Calculated properties

At the r2SCAN level, Al3O3N in R-3m shows a shear modulus G of 149.8 GPa and a Young's modulus of 370 GPa. In experiments on Al3O3N (spinel, Fd-3m), the Young's modulus is 330 GPa (298 K).